Compound, Symmetry, System, Theory, Result
Nb2B3, Cmcm, "(001) surface, 6.2 Å film", HSE12s, density of states within about 0.2 eV of the Fermi level 0.284 states/eV per atom
Sr2AsCl, R-3m, -, PBEsol, elastic constant C13 19.26 GPa; elastic constant C33 39.22 GPa; elastic constant C44 18.89 GPa; Poisson's ratio (Hill average) 0.247; longitudinal speed of sound in a polycrystal 3.775 km/s; transverse speed of sound in a polycrystal 2.188 km/s
RaCd2Sb2, P-3m1, "(11-20) surface, 12.0 Å film", HSE06, theoretical smallest direct gap 0.883 eV
Sr2Cu3Al6, P31m, "neutral N interstitial, 33-atom cell, from the pure elements", r2SCAN, defect formation energy -1.2 eV